Relaxed structures from a DFT study of interstitial Cr in GeSi3 (P-4m2)

They can include metastable forms and reference structures, such as a clean host or a free molecule. Learned potentials proposed many of the starting structures, and made any amorphous part.

A periodic cell (CrGe24Si72, atomic moments summing to 3.5 μB), relaxed in r2SCAN:
97
Lattice="7.7711 0 -10.9852 3.8855 11.6566 -5.4926 7.7711 3.8855 10.9852" pbc="T T T"
Si 9.715 9.717 -13.734
Si 9.716 7.789 -12.387
Si 13.601 11.642 -12.381
Si 9.711 11.651 -12.379
Ge 11.658 7.766 -10.986
Ge 11.657 11.651 -10.984
Si 7.776 5.836 -9.569
Si 11.658 5.835 -9.568
Si 7.784 9.71 -9.587
Si 11.661 9.714 -9.575
Si 15.54 13.6 -9.579
Si 7.697 1.936 -9.507
Si 9.716 1.923 -8.211
Si 5.829 5.811 -8.24
Si 9.718 5.818 -8.238
Si 9.717 9.698 -8.241
Si 13.603 9.708 -8.241
Si 13.598 13.594 -8.243
Si 5.833 11.581 -6.958
Si 5.823 3.892 -6.884
Si 9.717 3.888 -6.896
Si 5.835 7.754 -6.897
Si 9.712 7.766 -6.897
Si 13.6 7.775 -6.896
Si 9.726 11.652 -6.906
Si 13.601 11.658 -6.905
Ge 7.773 3.879 -5.497
Ge 11.659 3.881 -5.494
Ge 7.775 7.762 -5.495
Ge 11.656 7.766 -5.499
Ge 7.798 11.622 -5.493
Ge 11.663 11.652 -5.497
Ge 15.542 11.661 -5.506
Si 3.897 1.945 -4.085
Si 7.773 1.944 -4.087
Si 3.899 5.84 -4.094
Si 7.775 5.826 -4.083
Si 11.654 5.831 -4.089
Si 3.896 9.701 -4.069
Si 7.774 9.7 -4.072
Si 11.656 9.714 -4.09
Si 15.527 9.725 -4.1
Si 11.683 13.6 -4.09
Si 15.55 13.602 -4.089
Si 1.953 1.94 -2.76
Si 13.597 5.821 -2.753
Si 13.596 9.708 -2.751
Si 17.483 9.775 -2.795
Si 5.834 1.931 -2.748
Si 5.833 5.823 -2.747
Si 9.717 5.823 -2.747
Si 5.836 9.701 -2.738
Si 9.721 9.704 -2.746
Si 9.777 13.595 -2.709
Si 13.617 13.591 -2.745
Si 1.95 3.975 -1.478
Si 5.845 3.88 -1.418
Si 9.716 3.885 -1.411
Si 13.594 3.887 -1.415
Si 5.828 7.765 -1.401
Si 9.712 7.769 -1.406
Si 13.59 7.766 -1.417
Si 9.717 11.643 -1.396
Si 13.6 11.652 -1.408
Cr 1.937 1.957 0
Ge 3.915 3.904 -0.012
Ge 7.778 3.882 -0.003
Ge 11.657 3.881 -0.006
Ge 7.771 7.767 -0.001
Ge 11.655 7.767 -0.004
Ge 15.521 7.788 -0.01
Ge 7.773 11.648 0.003
Ge 11.661 11.642 -0.002
Ge 15.542 11.648 -0.01
Ge 15.536 15.536 -0.001
Si 7.767 5.829 1.405
Si 11.635 5.83 1.4
Si 7.776 9.712 1.412
Si 11.659 9.71 1.41
Si 11.646 13.596 1.397
Si 3.961 1.939 1.472
Si 5.833 5.827 2.75
Si 9.703 5.822 2.747
Si 9.718 9.704 2.746
Si 13.603 13.535 2.704
Si 9.713 13.59 2.742
Si 13.538 5.824 2.782
Si 5.835 3.899 4.1
Si 9.713 3.885 4.085
Si 9.711 7.77 4.088
Si 9.714 11.654 4.081
Ge 7.781 3.886 5.498
Ge 7.771 7.767 5.491
Ge 11.648 7.77 5.495
Ge 11.659 11.658 5.478
Ge 11.637 15.507 5.495
Si 7.772 5.834 6.907

A periodic cell (CrGe24Si72, charge +2, atomic moments summing to 3.2 μB), relaxed in r2SCAN:
97
Lattice="7.7711 0 -10.9852 3.8855 11.6566 -5.4926 7.7711 3.8855 10.9852" pbc="T T T"
Si 9.719 7.793 -12.387
Si 9.714 11.644 -12.378
Si 13.602 11.643 -12.375
Ge 11.659 7.768 -10.988
Ge 11.656 11.651 -10.982
Si 7.78 5.839 -9.572
Si 11.644 5.84 -9.563
Si 7.788 9.711 -9.599
Si 11.657 9.708 -9.579
Si 15.544 13.601 -9.578
Si 7.698 1.944 -9.513
Si 9.713 1.943 -8.201
Si 9.709 5.832 -8.224
Si 9.712 9.712 -8.237
Si 13.6 9.713 -8.241
Si 5.84 11.58 -6.97
Si 5.826 3.894 -6.888
Si 9.713 3.897 -6.882
Si 5.833 7.748 -6.895
Si 9.715 7.777 -6.891
Si 13.592 7.77 -6.904
Si 9.729 11.666 -6.913
Si 13.596 11.658 -6.905
Ge 7.766 3.881 -5.489
Ge 11.657 3.882 -5.487
Ge 7.772 7.767 -5.494
Ge 11.658 7.77 -5.496
Ge 7.801 11.629 -5.488
Ge 11.661 11.652 -5.493
Ge 15.537 11.662 -5.504
Ge 19.406 15.525 -5.499
Si 3.898 1.947 -4.101
Si 7.781 1.938 -4.094
Si 3.901 5.835 -4.109
Si 7.77 5.825 -4.088
Si 11.646 5.829 -4.098
Si 3.9 9.707 -4.078
Si 7.765 9.695 -4.071
Si 11.658 9.708 -4.095
Si 15.524 9.716 -4.113
Si 11.679 13.599 -4.105
Si 15.544 13.598 -4.098
Si 5.835 1.944 -2.762
Si 13.592 5.829 -2.766
Si 13.6 9.718 -2.751
Si 17.483 9.785 -2.802
Si 17.482 13.611 -2.758
Si 9.717 1.945 -2.747
Si 5.825 5.827 -2.746
Si 9.71 5.828 -2.749
Si 5.829 9.706 -2.73
Si 9.722 9.711 -2.749
Si 9.785 13.597 -2.703
Si 13.608 13.6 -2.749
Si 1.941 3.968 -1.479
Si 5.838 3.874 -1.417
Si 9.712 3.887 -1.41
Si 13.586 3.896 -1.422
Si 5.835 7.761 -1.395
Si 9.712 7.769 -1.408
Si 13.583 7.763 -1.424
Si 9.715 11.638 -1.391
Si 13.601 11.657 -1.41
Cr 1.942 1.943 -0.016
Ge 3.904 3.908 0.003
Ge 7.773 3.889 -0.001
Ge 11.652 3.882 -0.004
Ge 7.777 7.77 0.003
Ge 11.653 7.773 -0.003
Ge 15.516 7.795 -0.007
Ge 11.665 11.649 -0.004
Ge 7.775 11.659 0.01
Ge 15.542 11.653 -0.013
Si 7.767 5.828 1.399
Si 11.63 5.826 1.388
Si 7.77 9.712 1.403
Si 11.652 9.712 1.4
Si 11.643 13.596 1.387
Si 3.961 1.94 1.475
Si 5.831 5.825 2.742
Si 9.702 5.828 2.746
Si 9.711 9.715 2.742
Si 13.594 9.702 2.735
Si 13.6 13.532 2.697
Si 9.717 13.598 2.746
Si 13.528 5.826 2.782
Si 5.826 3.899 4.099
Si 9.714 3.886 4.082
Si 9.707 7.773 4.082
Si 9.709 11.657 4.084
Ge 7.777 3.882 5.486
Ge 11.648 3.887 5.487
Ge 7.766 7.77 5.479
Ge 11.646 7.775 5.483
Ge 11.655 11.667 5.477
Si 7.757 5.828 6.878
Si 9.711 5.831 8.198

A periodic cell (CrGe24Si72, charge +1, atomic moments summing to 3.7 μB), relaxed in r2SCAN:
97
Lattice="7.7711 0 -10.9852 3.8855 11.6566 -5.4926 7.7711 3.8855 10.9852" pbc="T T T"
Si 9.714 7.791 -12.382
Si 9.708 11.647 -12.376
Si 13.599 11.648 -12.388
Ge 11.659 7.775 -10.987
Ge 11.656 11.657 -10.985
Si 7.771 5.839 -9.573
Si 11.651 5.844 -9.569
Si 7.783 9.71 -9.594
Si 11.659 9.714 -9.583
Si 15.54 13.599 -9.582
Si 7.689 1.943 -9.521
Si 9.714 1.944 -8.218
Si 9.71 5.832 -8.234
Si 9.717 9.712 -8.241
Si 13.6 9.715 -8.24
Si 5.832 11.575 -6.954
Si 5.82 3.895 -6.883
Si 9.712 3.895 -6.893
Si 5.828 7.753 -6.89
Si 9.717 7.774 -6.894
Si 13.596 7.772 -6.9
Si 9.727 11.662 -6.91
Si 13.596 11.659 -6.904
Ge 7.768 3.884 -5.492
Ge 11.656 3.883 -5.492
Ge 7.774 7.767 -5.496
Ge 11.658 7.771 -5.494
Ge 7.802 11.627 -5.49
Ge 11.66 11.653 -5.495
Ge 15.535 11.66 -5.501
Ge 19.397 15.516 -5.496
Si 3.89 1.944 -4.09
Si 7.777 1.941 -4.094
Si 3.897 5.833 -4.104
Si 7.772 5.826 -4.092
Si 11.649 5.828 -4.096
Si 3.888 9.703 -4.081
Si 7.768 9.697 -4.078
Si 11.657 9.711 -4.094
Si 15.528 9.716 -4.106
Si 11.676 13.6 -4.105
Si 15.541 13.596 -4.093
Si 5.833 1.946 -2.756
Si 13.593 5.83 -2.756
Si 17.483 9.779 -2.791
Si 17.481 13.608 -2.751
Si 9.714 1.945 -2.747
Si 5.83 5.833 -2.749
Si 9.712 5.829 -2.748
Si 5.827 9.709 -2.742
Si 9.718 9.711 -2.75
Si 13.597 9.719 -2.75
Si 9.78 13.6 -2.705
Si 13.604 13.601 -2.747
Si 1.944 3.973 -1.461
Si 5.84 3.884 -1.416
Si 9.714 3.887 -1.408
Si 13.582 3.89 -1.417
Si 5.832 7.768 -1.4
Si 9.713 7.77 -1.406
Si 13.582 7.769 -1.418
Si 9.712 11.641 -1.396
Si 13.596 11.658 -1.407
Cr 1.941 1.947 -0.004
Ge 3.915 3.917 0.003
Ge 7.774 3.892 -0.003
Ge 11.651 3.881 0
Ge 7.774 7.772 -0.001
Ge 11.651 7.773 0
Ge 15.51 7.798 -0.002
Ge 11.656 11.649 -0.002
Ge 7.769 11.659 0.003
Ge 15.538 11.654 -0.008
Si 7.767 5.831 1.399
Si 11.633 5.826 1.392
Si 7.768 9.714 1.4
Si 11.652 9.712 1.403
Si 11.642 13.594 1.39
Si 3.968 1.943 1.463
Si 5.831 5.831 2.745
Si 9.703 5.83 2.746
Si 9.709 9.715 2.743
Si 13.593 9.706 2.743
Si 13.598 13.538 2.704
Si 9.711 13.596 2.745
Si 13.533 5.828 2.786
Si 5.83 3.9 4.1
Si 9.712 3.887 4.085
Si 9.708 7.773 4.084
Si 9.707 11.655 4.085
Ge 7.777 3.887 5.494
Ge 11.646 3.887 5.495
Ge 7.768 7.771 5.486
Ge 11.643 7.772 5.493
Ge 11.651 11.661 5.482
Si 7.763 5.83 6.892
Si 9.711 5.831 8.222

A periodic cell (CrGe12Si36, charge +2, net moment 4 μB), relaxed in HSE06:
49
Lattice="-3.8855 -7.7711 -5.4926 3.8855 -7.7711 5.4926 -7.7711 3.8855 5.4926" pbc="T T T"
Si -1.937 -9.713 -2.718
Si -5.906 -5.832 -2.691
Si -1.94 -5.828 -2.679
Si -1.947 -11.672 -1.41
Si -5.829 -7.788 -1.386
Si -1.939 -7.789 -1.374
Si -5.821 -3.857 -1.407
Si -1.943 -3.864 -1.38
Ge -0.008 -11.635 0.003
Ge -7.77 -7.768 0.003
Ge -3.891 -7.765 0.006
Ge -7.769 -3.901 -0.009
Ge -3.89 -3.882 0.009
Ge -0.004 -3.885 0.017
Ge -0.019 -0.015 0.013
Si -3.865 -9.717 1.375
Si 0.023 -9.7 1.412
Si -7.8 -5.836 1.407
Si -3.868 -5.827 1.384
Si -0.006 -5.83 1.408
Si 0.017 -1.954 1.429
Si -3.857 -1.944 1.392
Si -0.071 -13.592 1.499
Si -7.705 -1.945 1.487
Si -5.824 -9.712 2.69
Si -1.937 -9.717 2.723
Si -1.946 -5.825 2.748
Si -5.825 -5.748 2.687
Si 1.949 -9.712 2.766
Si -5.754 -1.943 2.789
Si -1.935 -1.941 2.755
Si -5.841 -11.733 4.002
Si -5.828 -7.692 3.995
Si -1.924 -7.785 4.061
Si 1.934 -7.752 4.079
Si -5.822 -3.885 4.113
Si -1.93 -3.889 4.081
Si -5.835 -0.003 4.117
Cr -5.838 -9.712 5.474
Ge -3.866 -7.77 5.478
Ge 0 -7.78 5.495
Ge -7.763 -3.878 5.502
Ge -3.865 -3.89 5.485
Ge 0.001 -3.889 5.491
Si -3.916 -5.827 6.889
Si -0.006 -5.832 6.866
Si -3.902 -1.948 6.88
Si -1.954 -5.906 8.185
Si -5.831 -1.939 8.228

A periodic cell (CrGe12Si36, charge +1, net moment 5 μB), relaxed in HSE06:
49
Lattice="-3.8855 -7.7711 -5.4926 3.8855 -7.7711 5.4926 -7.7711 3.8855 5.4926" pbc="T T T"
Si -1.942 -9.712 -2.738
Si -5.895 -5.833 -2.696
Si -1.944 -5.826 -2.713
Si -1.958 -11.66 -1.41
Si -5.832 -7.787 -1.387
Si -1.941 -7.781 -1.394
Si -5.815 -3.87 -1.402
Si -1.937 -3.871 -1.399
Ge -0.029 -11.626 0.004
Ge -7.767 -7.777 0.015
Ge -3.885 -7.77 0.005
Ge 0.001 -7.761 0.005
Ge -7.747 -3.909 0.005
Ge -3.876 -3.882 0.002
Ge 0 -3.889 0.009
Ge -0.026 -0.023 0.007
Si -3.875 -9.716 1.39
Si 0.003 -9.697 1.404
Si -7.783 -5.839 1.403
Si -3.867 -5.825 1.385
Si 0 -5.828 1.403
Si 0.007 -1.955 1.41
Si -3.861 -1.943 1.392
Si -0.083 -13.595 1.469
Si -7.695 -1.947 1.467
Si -5.828 -9.712 2.718
Si -1.942 -9.713 2.742
Si 1.94 -9.711 2.749
Si -5.82 -5.763 2.703
Si -1.94 -5.825 2.747
Si 1.939 -5.826 2.747
Si -5.761 -1.943 2.79
Si -1.935 -1.945 2.753
Si -5.825 -11.733 4.02
Si -5.832 -7.69 4.016
Si -1.929 -7.774 4.074
Si 1.933 -7.766 4.078
Si -5.821 -3.883 4.112
Si -1.941 -3.889 4.087
Si -5.823 -0.004 4.113
Cr -5.839 -9.709 5.481
Ge -3.86 -7.755 5.489
Ge 0.002 -7.78 5.492
Ge -3.874 -3.888 5.497
Ge -0.007 -3.886 5.494
Si -3.903 -5.826 6.887
Si -0.006 -5.835 6.869
Si -3.898 -1.951 6.892
Si -1.948 -5.89 8.2

A periodic cell (CrGe12Si36, net moment 4 μB), relaxed in HSE06:
49
Lattice="-3.8855 -7.7711 -5.4926 3.8855 -7.7711 5.4926 -7.7711 3.8855 5.4926" pbc="T T T"
Si -1.94 -9.72 -2.725
Si -5.892 -5.823 -2.702
Si -1.938 -5.827 -2.726
Si -1.931 -11.668 -1.406
Si -5.826 -7.78 -1.395
Si -1.958 -7.77 -1.413
Si -5.821 -3.857 -1.403
Si -1.935 -3.886 -1.397
Ge -3.879 -11.645 -0.001
Ge -7.757 -7.773 0.019
Ge -3.884 -7.774 0.007
Ge -0.019 -7.771 -0.001
Ge -7.758 -3.9 0.002
Ge -3.875 -3.884 0.008
Ge 0.008 -3.894 0.012
Ge -0.041 -0.058 0.033
Si -3.87 -9.704 1.396
Si 0.013 -9.71 1.4
Si -7.796 -5.831 1.402
Si -3.88 -5.83 1.395
Si -0.002 -5.84 1.4
Si 0.009 -1.967 1.429
Si -3.867 -1.94 1.394
Si -0.08 -13.639 1.47
Si -7.71 -1.94 1.464
Si -5.801 -9.698 2.717
Si -1.933 -9.706 2.736
Si -5.836 -5.759 2.711
Si -1.94 -5.818 2.743
Si 1.942 -5.835 2.746
Si 1.944 -9.725 2.751
Si -5.774 -1.921 2.789
Si -1.936 -1.948 2.755
Si -5.851 -11.715 4.029
Si -5.802 -7.693 3.996
Si -1.932 -7.765 4.057
Si 1.935 -7.775 4.081
Si -5.836 -3.867 4.108
Si -1.945 -3.888 4.092
Si -5.815 0.021 4.112
Cr -5.853 -9.708 5.482
Ge -7.763 -7.758 5.501
Ge -3.854 -7.77 5.475
Ge -0.004 -7.774 5.49
Ge -3.884 -3.89 5.502
Si -3.907 -5.837 6.88
Si -0.011 -5.825 6.868
Si -3.883 -1.951 6.899
Si -1.954 -5.867 8.202

A periodic cell (CrGe12Si36, charge -1, net moment 3 μB), relaxed in HSE06 with forces of up to 0.15 eV/Å left:
49
Lattice="-3.8855 -7.7711 -5.4926 3.8855 -7.7711 5.4926 -7.7711 3.8855 5.4926" pbc="T T T"
Si -1.937 -9.716 -2.724
Si -5.886 -5.824 -2.701
Si -1.942 -5.841 -2.725
Si -1.939 -11.668 -1.409
Si -5.824 -7.781 -1.392
Si -1.953 -7.77 -1.412
Si -5.831 -3.858 -1.405
Si -1.937 -3.891 -1.411
Ge -3.885 -11.641 0.006
Ge -7.766 -7.774 0.018
Ge -3.877 -7.778 0.013
Ge -0.012 -7.767 0.004
Ge -7.767 -3.904 0.013
Ge -3.878 -3.883 0.002
Ge 0.004 -3.89 0.007
Ge -0.014 -0.051 0.032
Si -3.894 -9.706 1.413
Si 0.015 -9.709 1.398
Si -7.793 -5.831 1.399
Si -3.884 -5.828 1.39
Si 0.002 -5.828 1.397
Si 0.008 -1.968 1.426
Si -7.72 -1.918 1.45
Si -3.872 -1.94 1.389
Si -0.075 -13.634 1.461
Si -5.825 -9.717 2.749
Si -1.937 -9.707 2.734
Si -5.835 -5.771 2.718
Si -1.939 -5.819 2.738
Si 1.946 -9.724 2.755
Si 1.942 -5.836 2.753
Si -5.785 -1.931 2.786
Si -1.941 -1.949 2.757
Si -5.841 -11.724 4.019
Si -1.927 -7.762 4.049
Si -5.797 -7.689 4.003
Si 1.952 -7.777 4.085
Si -5.833 -3.878 4.103
Si -1.947 -3.888 4.089
Si -5.823 0.008 4.099
Cr -5.837 -9.71 5.489
Ge -7.763 -7.757 5.499
Ge 0.002 -7.77 5.488
Ge -3.843 -7.746 5.475
Ge -3.883 -3.885 5.507
Si -3.904 -5.834 6.88
Si -0.01 -5.821 6.869
Si -3.888 -1.95 6.896
Si -1.951 -5.871 8.206

A periodic cell (CrGe12Si36, charge +4, net moment 2 μB), relaxed in HSE06:
49
Lattice="-3.8855 -7.7711 -5.4926 3.8855 -7.7711 5.4926 -7.7711 3.8855 5.4926" pbc="T T T"
Si -1.943 -9.726 -2.733
Si -5.9 -5.827 -2.678
Si -1.923 -5.83 -2.72
Si -1.958 -11.676 -1.413
Si -5.822 -7.792 -1.381
Si -1.954 -7.792 -1.395
Si -1.955 -3.863 -1.402
Si -5.825 -3.847 -1.401
Ge -0.018 -11.638 -0.01
Ge -7.752 -7.77 0.006
Ge -3.887 -7.77 -0.003
Ge -0.007 -7.766 -0.011
Ge -7.772 -3.902 -0.005
Ge -3.89 -3.889 -0.006
Ge -0.011 -3.89 -0.01
Ge -0.042 -0.016 0.011
Si -3.867 -9.711 1.411
Si 0.024 -9.7 1.413
Si -7.801 -5.835 1.422
Si -3.861 -5.827 1.399
Si -0.025 -5.827 1.4
Si 0.011 -1.958 1.428
Si -3.854 -1.947 1.398
Si -0.083 -13.591 1.491
Si -7.681 -1.94 1.482
Si -5.821 -9.731 2.722
Si -1.929 -9.716 2.721
Si -1.944 -5.822 2.749
Si 1.916 -5.825 2.721
Si -5.818 -5.74 2.683
Si -1.933 -1.944 2.746
Si 1.945 -9.702 2.752
Si -5.737 -1.947 2.792
Si -5.853 -11.764 4.027
Si -5.819 -7.67 4.022
Si -1.916 -7.785 4.057
Si 1.92 -7.746 4.067
Si -5.822 -3.88 4.138
Si -1.931 -3.878 4.092
Si -5.827 -0.006 4.134
Cr -5.844 -9.711 5.454
Ge -3.844 -7.767 5.481
Ge 0.001 -7.776 5.493
Ge -3.855 -3.886 5.493
Ge -0.002 -3.881 5.485
Si -3.914 -5.824 6.901
Si 0.011 -5.825 6.873
Si -3.91 -1.94 6.916
Si -1.941 -5.917 8.177

A periodic cell (CrGe12Si36, charge -2, net moment 2 μB), relaxed in HSE06:
49
Lattice="-3.8855 -7.7711 -5.4926 3.8855 -7.7711 5.4926 -7.7711 3.8855 5.4926" pbc="T T T"
Si -1.937 -9.705 -2.722
Si -5.883 -5.833 -2.716
Si -1.938 -5.822 -2.708
Si -1.935 -11.663 -1.411
Si -5.837 -7.784 -1.399
Si -1.947 -7.762 -1.405
Si -5.823 -3.874 -1.419
Si -1.94 -3.884 -1.409
Ge -3.879 -11.646 0.008
Ge 0 -11.635 0.023
Ge -7.77 -7.78 0.033
Ge -3.882 -7.785 0.006
Ge 0.003 -7.766 0.01
Ge -7.754 -3.898 0.002
Ge -3.879 -3.88 0.007
Ge 0.002 -3.868 0.014
Ge -0.002 -0.028 0.011
Si -3.893 -9.71 1.415
Si 0.012 -9.707 1.41
Si -7.8 -5.826 1.396
Si -3.886 -5.832 1.39
Si -0.001 -5.818 1.39
Si -7.738 -1.922 1.446
Si -3.879 -1.94 1.402
Si 0.01 -1.938 1.425
Si -0.066 -13.609 1.477
Si -1.933 -9.713 2.736
Si -5.837 -5.779 2.713
Si -1.938 -5.824 2.74
Si -5.818 -9.724 2.761
Si 1.948 -9.717 2.757
Si -1.939 -1.95 2.758
Si -5.796 -1.931 2.779
Si -5.826 -11.735 4.01
Si -5.812 -7.703 4.001
Si -1.926 -7.77 4.054
Si 1.959 -7.773 4.065
Si -5.831 -3.882 4.089
Si -1.945 -3.896 4.085
Si -5.827 0.002 4.105
Cr -5.849 -9.714 5.494
Ge -3.85 -7.752 5.467
Ge 0.017 -7.78 5.488
Ge -3.884 -3.894 5.504
Si -3.906 -5.843 6.885
Si -0.02 -5.833 6.866
Si -3.885 -1.96 6.904
Si -1.954 -5.877 8.211
Si -5.827 -1.942 8.237

A periodic cell (CrGe12Si36, charge +3, net moment 3 μB), relaxed in HSE06:
49
Lattice="-3.8855 -7.7711 -5.4926 3.8855 -7.7711 5.4926 -7.7711 3.8855 5.4926" pbc="T T T"
Si -1.938 -9.716 -2.729
Si -5.9 -5.825 -2.7
Si -1.943 -5.826 -2.691
Si -1.948 -11.674 -1.413
Si -5.824 -7.788 -1.39
Si -1.939 -7.788 -1.377
Si -5.82 -3.858 -1.403
Si -1.944 -3.87 -1.378
Ge -0.012 -11.619 -0.004
Ge -3.887 -7.769 -0.01
Ge 0.001 -7.768 0.006
Ge -7.762 -3.909 -0.009
Ge -3.891 -3.883 0.001
Ge -0.005 -3.881 0.007
Ge -0.017 -0.008 0.006
Si -3.869 -9.713 1.393
Si 0.02 -9.698 1.43
Si -7.799 -5.842 1.407
Si -3.858 -5.83 1.394
Si -0.009 -5.823 1.41
Si -3.867 -1.944 1.4
Si 0.015 -1.945 1.432
Si -0.068 -13.59 1.499
Si -7.706 -1.96 1.491
Si -5.823 -9.726 2.69
Si -1.94 -9.713 2.727
Si -1.941 -5.829 2.748
Si -5.82 -5.75 2.673
Si -1.938 -1.942 2.744
Si 1.945 -9.709 2.771
Si -5.756 -1.949 2.793
Si -5.831 -11.743 4.012
Si -5.829 -7.68 4.005
Si -1.932 -7.786 4.073
Si 1.935 -7.745 4.08
Si -5.826 -3.891 4.128
Si -1.935 -3.883 4.087
Si -5.832 -0.007 4.124
Cr -5.846 -9.692 5.451
Ge -3.866 -7.773 5.491
Ge 0.001 -7.776 5.489
Ge -3.865 -3.897 5.484
Ge 0.002 -3.883 5.475
Ge -3.876 -0.005 5.487
Si -3.921 -5.829 6.904
Si -0.003 -5.824 6.871
Si -3.9 -1.947 6.892
Si -1.95 -5.913 8.18
Si -5.833 -1.942 8.217

A periodic cell (CrGe12Si36, charge +4, net moment 4 μB), relaxed in HSE06 with forces of up to 0.11 eV/Å left:
49
Lattice="-3.8855 -7.7711 -5.4926 3.8855 -7.7711 5.4926 -7.7711 3.8855 5.4926" pbc="T T T"
Si -5.901 -5.827 -2.699
Si -1.943 -5.828 -2.707
Si -1.95 -11.667 -1.404
Si -5.831 -7.79 -1.382
Si -1.939 -7.789 -1.374
Si -5.822 -3.86 -1.397
Si -1.944 -3.87 -1.382
Ge -0.012 -11.614 -0.012
Ge -3.887 -7.772 -0.022
Ge -7.762 -3.911 -0.017
Ge -3.887 -3.882 -0.017
Si -3.873 -9.713 1.403
Si 0.011 -9.691 1.437
Si -7.794 -5.841 1.413
Si -3.86 -5.822 1.401
Si -0.006 -5.822 1.421
Si -3.865 -1.945 1.406
Si 0.014 -1.95 1.432
Si -0.079 -13.59 1.499
Si -7.698 -1.963 1.492
Si -5.825 -9.729 2.698
Si -1.944 -9.714 2.723
Si -9.709 -5.833 2.748
Si -1.94 -5.83 2.74
Si -5.818 -5.75 2.672
Si -1.935 -1.943 2.733
Si 1.94 -9.704 2.759
Si -5.752 -1.95 2.785
Si -5.829 -11.744 4.018
Si -5.832 -7.676 4.013
Si -1.934 -7.786 4.079
Si 1.934 -7.747 4.088
Si -5.82 -3.885 4.133
Si -1.935 -3.88 4.095
Si -5.829 -0.013 4.129
Cr -5.842 -9.686 5.483
Ge -3.868 -7.769 5.485
Ge 0 -7.773 5.478
Ge 3.872 -7.778 5.487
Ge -7.766 -3.881 5.484
Ge -3.863 -3.899 5.478
Ge 0.002 -3.888 5.469
Ge -7.775 -0.002 5.483
Ge -3.878 -0.01 5.482
Si -3.919 -5.829 6.916
Si -0.006 -5.83 6.887
Si -3.899 -1.947 6.903
Si -1.951 -5.915 8.183
Si -5.83 -1.941 8.215

A periodic cell (CrGe12Si36, charge +3, net moment 5 μB), relaxed in HSE06:
49
Lattice="-3.8855 -7.7711 -5.4926 3.8855 -7.7711 5.4926 -7.7711 3.8855 5.4926" pbc="T T T"
Si -1.937 -9.717 -2.726
Si -5.907 -5.832 -2.694
Si -1.94 -5.828 -2.69
Si -1.945 -11.674 -1.401
Si -5.831 -7.79 -1.38
Si -1.938 -7.787 -1.37
Si -5.825 -3.856 -1.402
Si -1.942 -3.866 -1.377
Ge -0.006 -11.634 -0.003
Ge -3.889 -7.768 -0.007
Ge -7.77 -3.903 -0.016
Ge -3.89 -3.884 -0.007
Ge -0.002 -3.886 0.005
Ge -0.016 -0.017 0.004
Si -3.869 -9.716 1.386
Si 0.022 -9.698 1.42
Si -7.799 -5.834 1.415
Si -3.868 -5.825 1.395
Si -0.006 -5.829 1.416
Si 0.017 -1.955 1.436
Si -3.859 -1.945 1.398
Si -0.077 -13.593 1.504
Si -7.699 -1.945 1.492
Si -5.826 -9.711 2.69
Si -1.938 -9.716 2.715
Si -1.944 -5.826 2.742
Si -5.825 -5.748 2.685
Si -1.934 -1.942 2.743
Si 1.948 -9.709 2.759
Si -5.752 -1.942 2.784
Si -5.841 -11.734 4.004
Si -5.829 -7.691 3.998
Si -1.928 -7.787 4.068
Si 1.936 -7.753 4.086
Si -5.822 -3.882 4.118
Si -1.933 -3.888 4.09
Si -5.833 -0.004 4.121
Cr -5.836 -9.712 5.497
Ge -3.868 -7.767 5.471
Ge 0.001 -7.777 5.483
Ge -7.763 -3.878 5.492
Ge -3.867 -3.889 5.479
Ge 0.002 -3.888 5.48
Ge -3.884 0.002 5.489
Si -3.917 -5.828 6.897
Si -0.008 -5.833 6.877
Si -3.902 -1.948 6.889
Si -1.955 -5.905 8.183
Si -5.83 -1.939 8.222

A periodic cell (CrGe12Si36, charge +2, net moment 4 μB), relaxed in DD-RSH-CAM:
49
Lattice="-3.8855 -7.7711 -5.4926 3.8855 -7.7711 5.4926 -7.7711 3.8855 5.4926" pbc="T T T"
Si -1.94 -9.713 -2.721
Si -5.914 -5.831 -2.681
Si -1.941 -5.828 -2.673
Si -1.946 -11.671 -1.416
Si -5.829 -7.791 -1.392
Si -1.938 -7.792 -1.378
Si -5.822 -3.855 -1.411
Si -1.944 -3.862 -1.384
Ge -0.01 -11.635 0.005
Ge -7.769 -7.768 0.004
Ge -3.891 -7.764 0.006
Ge 0.008 -7.764 0.012
Ge -7.768 -3.901 -0.006
Ge -3.892 -3.884 0.01
Ge -0.005 -3.887 0.019
Ge -0.021 -0.014 0.014
Si -3.863 -9.717 1.377
Si 0.021 -9.7 1.417
Si -7.802 -5.835 1.409
Si -3.864 -5.827 1.389
Si -0.006 -5.83 1.413
Si 0.014 -1.953 1.431
Si -3.855 -1.944 1.394
Si -0.08 -13.592 1.512
Si -7.694 -1.946 1.501
Si -5.826 -9.712 2.682
Si -1.939 -9.716 2.724
Si -5.825 -5.741 2.681
Si 1.947 -9.711 2.766
Si -1.944 -5.826 2.751
Si -5.743 -1.944 2.797
Si -1.935 -1.942 2.754
Si -5.841 -11.739 3.988
Si -5.827 -7.685 3.982
Si -1.924 -7.785 4.056
Si 1.934 -7.752 4.071
Si -5.821 -3.886 4.112
Si -1.929 -3.888 4.074
Si -5.835 -0.003 4.114
Cr -5.837 -9.711 5.476
Ge -3.864 -7.769 5.48
Ge 0 -7.781 5.493
Ge -3.862 -3.89 5.487
Ge 0.001 -3.889 5.489
Si -3.918 -5.828 6.892
Si -0.004 -5.833 6.867
Si -3.906 -1.947 6.881
Si -1.953 -5.914 8.18
Si -5.831 -1.938 8.229
